According to LAK on r2SCAN geometries, a Ga atom (neighbours O at 1.81, 1.83, 1.84 and 1.89 Å; nearest metal Ga at 3.01 Å; 4.98 Å from the defect) at an O vacancy holding one H (charge 0; as H on metal; the missing O was bonded to 2 Ga and 1 Zn; nearest metals Ga at 1.7 Å, Ga at 1.9 Å, Zn at 2.0 Å, Zn at 3.1 Å and Ga at 3.3 Å) in non-crystalline Ga-Zn oxide of metal composition Ga:Zn = 2:1 (remark: not checked against measurements; a learned potential made the glass; it may ionize in a larger cell; the isotropic part lacks core polarization; this form is never the stable one in HSE06) has an isotropic ⁶⁹Ga hyperfine coupling of 164 MHz, a principal ⁶⁹Ga hyperfine value (smallest in size) of 160 MHz, a principal ⁶⁹Ga hyperfine value (middle in size) of 160 MHz and a principal ⁶⁹Ga hyperfine value (largest in size) of 173 MHz. At the HSE06 on r2SCAN geometries level, a Ga atom (neighbours O at 1.86, 1.87 and 2.06 Å; nearest metal Ga at 3.01 Å; 1.84 Å from the defect) with the most spin in its sphere at an O vacancy holding one H (charge 0; as H on metal; the missing O was bonded to 2 Ga and 1 Zn; nearest metals Ga at 1.8 Å, Ga at 1.8 Å, Ga at 3.5 Å, Zn at 3.6 Å and Zn at 3.6 Å) in amorphous Ga-Zn oxide (Ga:Zn = 1:1) (remark: not checked against measurements; a learned potential made the glass; this method's Ga and In couplings were 30 to 70% too small in two measured radicals; the isotropic part lacks core polarization; this form is never the stable one in HSE06) shows an isotropic ⁶⁹Ga hyperfine coupling of 4383 MHz, a principal ⁶⁹Ga hyperfine value (smallest in size) of 4313 MHz, a principal ⁶⁹Ga hyperfine value (middle in size) of 4318 MHz and a principal ⁶⁹Ga hyperfine value (largest in size) of 4518 MHz. At the r²SCAN level, a Ga atom (neighbours O at 1.85, 1.85, 1.93 and 1.96 Å; nearest metal In at 3.05 Å; 1.97 Å from the defect) at an O vacancy with one H 3.2 Å away (charge 0; as H on metal; the missing O was bonded to 1 In and 2 Ga; the metals nearest to the vacant site are In at 1.6 Å, Ga at 2.0 Å, Ga at 2.7 Å, Ga at 3.5 Å and In at 3.7 Å) in non-crystalline In-Ga oxide of metal composition In:Ga = 1:1 (remark: not checked against measurements; a learned potential made the glass; this method's Ga and In couplings were 30 to 70% too small in two measured radicals; the isotropic part lacks core polarization; this form is never the stable one in HSE06) shows an isotropic ⁶⁹Ga hyperfine coupling of 109 MHz, a principal ⁶⁹Ga hyperfine value (smallest in size) of 89.0 MHz, a principal ⁶⁹Ga hyperfine value (middle in size) of 93.0 MHz and a principal ⁶⁹Ga hyperfine value (largest in size) of 144 MHz. At the LAK on r2SCAN geometries level, a Ga atom (neighbours O at 1.81, 1.88 and 1.93 Å; nearest metal Ga at 2.79 Å; 1.62 Å from the defect) with the most spin in its sphere at an O vacancy with one H 3.0 Å away (charge 0; as H on metal; the missing O was bonded to 3 Ga; the metals nearest to the vacant site are Ga at 1.6 Å, Ga at 1.8 Å, Ga at 2.2 Å, Ga at 3.5 Å and Ga at 3.5 Å) in non-crystalline In-Ga oxide of metal composition In:Ga = 1:5 (remark: not checked against measurements; a learned potential made the glass; the isotropic part lacks core polarization; this form is never the stable one in HSE06) shows an isotropic ⁶⁹Ga hyperfine coupling of 2088 MHz, a principal ⁶⁹Ga hyperfine value (smallest in size) of 2013 MHz, a principal ⁶⁹Ga hyperfine value (middle in size) of 2016 MHz and a principal ⁶⁹Ga hyperfine value (largest in size) of 2236 MHz. According to r²SCAN, a Ga atom (neighbours O at 1.83, 1.84, 1.88 and 1.89 Å; nearest metal Zn at 2.89 Å; 4.05 Å from the defect) at an O vacancy holding one H (charge 0; as H on metal; the missing O was bonded to 1 In and 2 Ga; nearest metals Ga at 1.7 Å, In at 2.2 Å, Ga at 2.8 Å, Ga at 2.8 Å and Ga at 3.3 Å) in a-InGaZnO (In:Ga:Zn = 1:3:2) (remark: not checked against measurements; a learned potential made the glass; this method's Ga and In couplings were 30 to 70% too small in two measured radicals; the isotropic part lacks core polarization; this form is never the stable one in HSE06) has an isotropic ⁶⁹Ga hyperfine coupling of 73.8 MHz, a principal ⁶⁹Ga hyperfine value (smallest in size) of 70.2 MHz, a principal ⁶⁹Ga hyperfine value (middle in size) of 70.6 MHz and a principal ⁶⁹Ga hyperfine value (largest in size) of 80.6 MHz. According to LAK on r2SCAN geometries, a Ga atom (neighbours O at 1.82, 1.83 and 1.84 Å; H at 1.70 Å; nearest metal Zn at 3.03 Å; 1.7 Å from the defect) at an O vacancy holding one H (charge 0; as H on metal; the missing O was bonded to 2 Ga and 1 Zn; nearest metals Zn at 1.6 Å, Ga at 1.9 Å, Ga at 2.1 Å, Zn at 3.1 Å and Zn at 3.5 Å) in non-crystalline Ga-Zn oxide of metal composition Ga:Zn = 1:2 (remark: not checked against measurements; a learned potential made the glass; the isotropic part lacks core polarization; this form is never the stable one in HSE06) has an isotropic ⁶⁹Ga hyperfine coupling of 107 MHz, a principal ⁶⁹Ga hyperfine value (smallest in size) of 98.0 MHz, a principal ⁶⁹Ga hyperfine value (middle in size) of 99.0 MHz and a principal ⁶⁹Ga hyperfine value (largest in size) of 122 MHz. According to r²SCAN, a Ga atom (neighbours O at 1.82, 1.84, 1.88 and 2.00 Å; nearest metal Ga at 3.01 Å; 4.82 Å from the defect) at an O vacancy (charge +1; the missing O was bonded to 1 In and 2 Ga; nearest metals Ga at 1.8 Å, In at 2.0 Å, Ga at 2.2 Å, Zn at 3.0 Å and In at 3.2 Å) in amorphous In-Ga-Zn oxide (In:Ga:Zn = 2:3:1) (remark: not checked against measurements; a learned potential made the glass; this method's Ga and In couplings were 30 to 70% too small in two measured radicals; the isotropic part lacks core polarization; this form is never the stable one in HSE06) has an isotropic ⁶⁹Ga hyperfine coupling of 56.3 MHz, a principal ⁶⁹Ga hyperfine value (smallest in size) of 53.8 MHz, a principal ⁶⁹Ga hyperfine value (middle in size) of 54.1 MHz and a principal ⁶⁹Ga hyperfine value (largest in size) of 61.0 MHz. According to HSE06 on r2SCAN geometries, the metal with the most spin at an O vacancy holding one H (charge 0; with one electron trapped on metals) in amorphous-phase Ga2O3 (remark: not checked against measurements; a learned potential made the glass; this method's Ga and In couplings were 30 to 70% too small in two measured radicals; the isotropic part lacks core polarization; such forms are almost never the stable ones; some sites may ionize in a larger cell) has an isotropic ⁶⁹Ga hyperfine coupling (mean over the 8 sites where it's bonded to 4 O) of 2776 MHz.